## bond cleavage in Ta(NH2)F* yielding Ta(NH2)* + F* on ε-TaN(10-11) terminated by N atoms
optB88-vdW//rev-vdW-DF2 results
remark: the same calculation in rev-vdW-DF2 missed its lab check
activation energy from the adsorbed reactant: 0.96 eV

## reaction O2* → 2 O* on Ru/Si-terminated CsCl-type RuSi(110) precovered with 13.4 O per nm², cell cross-section 0.97 nm^2
optB88-vdW//rev-vdW-DF2 results
remark: the same calculation in rev-vdW-DF2 missed its lab check on clean surfaces' barriers; the surface itself rearranges; the layer rearranges into a higher form than its reference, and a lower one may exist; an adsorbed state may be short-lived; it may split as it lands; the layer has a lower arrangement that the search missed; may include a further rebuilding of the surface; the path may rise further; only an estimate, as no saddle converged
activation energy from the adsorbed reactant: 0.09 eV

## loss of one H atom from adsorbed Ti(NH)F2 to the N/Ti-terminated TiN(100) surface, leaving TiNF2* and H*
rev-vdW-DF2 results
remark: this method missed its lab check
activation energy from the adsorbed reactant: 1.19 eV

## the reaction CH3CH(CH3)CH(CH3)CH3* → CH3CH(CH3)C(CH3)CH3* + H* on Ru(10-11)
rev-vdW-DF2 results
remark: this method missed its lab check
activation energy from the adsorbed reactant: 0.77 eV
E_TS relative to the gas-phase reactant: 0.01 eV

## splitting of surface-bound HCN into surface-bound CN and one hydrogen adatom on the (001) face of beta-Mo2N terminated by molybdenum and nitrogen
rev-vdW-DF2 results
remark: this method missed its lab check
activation energy from the adsorbed reactant: 0.27 eV
E_TS relative to the gas-phase reactant: -2.13 eV

## loss of one H atom from adsorbed CHNH2 to the surface, forming CHNH* and H*, on Si-terminated CoSi2(111)
rev-vdW-DF2 results
remark: this method missed its lab check
activation energy from the adsorbed reactant: 0.98 eV

## reaction iPr-dad* → CH3CH(CH3)NCHCHNC(CH3)CH3* + H* on Al/Co-terminated CoAl(110), iPr-dad: 1,4-diisopropyl-1,4-diazabutadiene
optB88-vdW//rev-vdW-DF2 results
remark: the same calculation in rev-vdW-DF2 missed its lab check
activation energy from the adsorbed reactant: 0.75 eV
E_TS relative to the gas-phase reactant: -2.44 eV

## splitting of surface-bound TaBr into adsorbed tantalum and bromine atoms on Al-terminated Al3Ta(110)
RPBE//rev-vdW-DF2 results
activation energy from the adsorbed reactant: 0.98 eV

## H transfer from adsorbed C2H5 to the Mo/Si-terminated tetragonal MoSi2(110) surface to give CH3CH* and H*
optB88-vdW//rev-vdW-DF2 results
remark: the same calculation in rev-vdW-DF2 missed its lab check
activation energy from the adsorbed reactant: 0.58 eV

## ligand loss from Al(N(CH3)2)2* to give Al(N(CH3)2)* and N(CH3)2* on aluminum/nickel-terminated NiAl(110)
RPBE//rev-vdW-DF2 results
activation energy from the adsorbed reactant: 0.93 eV

## WOCl2_ads → WOCl_ads + Cl_ads on silicon-terminated tetragonal WSi2(112)
r²SCAN+rVV10//rev-vdW-DF2 results
remark: the same calculation in rev-vdW-DF2 missed its lab check
activation energy from the adsorbed reactant: 0.10 eV

## the reaction Rh(Cp)* → Rh(cyclo[CCHCHCHCH])* + H* on Rh(111)
RPBE//rev-vdW-DF2 results
activation energy from the adsorbed reactant: 1.47 eV

## SiBr3CH3(a) → SiBr3(a) + CH3(a) at the Si-terminated TaSi2(10-12) surface
r²SCAN+rVV10//rev-vdW-DF2 results
remark: the same calculation in rev-vdW-DF2 missed its lab check; only an estimate, as no saddle converged; further bonds break past the saddle
activation energy from the adsorbed reactant: 1.66 eV
E_TS relative to the gas-phase reactant: 1.13 eV

## splitting of surface-bound HCl into adsorbed chlorine and hydrogen atoms on W(110)
optB88-vdW//rev-vdW-DF2 results
remark: the same calculation in rev-vdW-DF2 missed its lab check; the saddle is mainly another motion than the bond's breaking
activation energy from the adsorbed reactant: 0.01 eV
E_TS relative to the gas-phase reactant: -0.34 eV

## splitting of surface-bound CH3OH into surface-bound CH3O and one H adatom on Mo(110) with C6H5C2H5 preadsorbed at an areal density of 1.7 nm⁻², 1.75 nm² cell, PhEt: ethylbenzene
RPBE//rev-vdW-DF2 results
remark: the search may have missed a lower arrangement of the layer; the reactant is unbound in this method, so this means little
activation energy from the adsorbed reactant: 0.33 eV

## reaction ScCp2* → Sc(Cp)* + (Cp)* on Al/Sc-terminated Al3Sc(111)
RPBE//rev-vdW-DF2 results
activation energy from the adsorbed reactant: 0.45 eV

## CH2NH* dissociation into CH2* and NH* on Ir(111)
rev-vdW-DF2 results
remark: this method missed its lab check
activation energy from the adsorbed reactant: 1.43 eV
E_TS relative to the gas-phase reactant: -0.48 eV

## reaction Rh(Me-amd)* → Rh* + Me-amd* on Si-terminated MnP-type RhSi(011) (axes b < a < c), Me-amd: N,N'-dimethylacetamidinate
optB88-vdW//rev-vdW-DF2 results
remark: the same calculation in rev-vdW-DF2 missed its lab check
activation energy from the adsorbed reactant: 0.71 eV

## SiFCH3* → CH3* + SiF* on Ni-terminated δ-Ni2Si(100) (b < a < c)
optB88-vdW//rev-vdW-DF2 results
remark: the same calculation in rev-vdW-DF2 missed its lab check
activation energy from the adsorbed reactant: 0.61 eV

## the reaction CH3NH2* → CH2NH2* + H* on Co(0001)
rev-vdW-DF2 results
remark: this method missed its lab check
activation energy from the adsorbed reactant: 0.93 eV
E_TS relative to the gas-phase reactant: -0.14 eV

## chlorine loss from adsorbed CH3Cl (CH3Cl* → CH3* + Cl*) on the Si/Ti-terminated C54-TiSi2(131) slab with bulk axes a < b < c
rev-vdW-DF2 results
remark: this method missed its lab check
activation energy from the adsorbed reactant: 0.58 eV
E_TS relative to the gas-phase reactant: -0.36 eV

## reaction AlH(N(CH3)2)2* → Al(N(CH3)2)2* + H* on Al-terminated γ-TiAl(110)
r²SCAN+rVV10//rev-vdW-DF2 results
remark: the same calculation in rev-vdW-DF2 missed its lab check; the slab's lower magnetic state isn't used
activation energy from the adsorbed reactant: 0.29 eV
E_TS relative to the gas-phase reactant: -2.86 eV

## CHNH2* dissociation into NH2* and CH* on Ni(111)
r²SCAN+rVV10//rev-vdW-DF2 results
remark: the same calculation in rev-vdW-DF2 missed its lab check
activation energy from the adsorbed reactant: 0.88 eV

## surface reaction SiI3N(C(CH3)(NCH(CH3)2))(CH(CH3)2)(ads) → iPr-amd(ads) + SiI3(ads) on NiSi2(111) with Si termination, iPr-amd: N,N'-diisopropylacetamidinate
rev-vdW-DF2 results
remark: this method missed its lab check; a lower, chelated state may have been missed
activation energy from the adsorbed reactant: 1.60 eV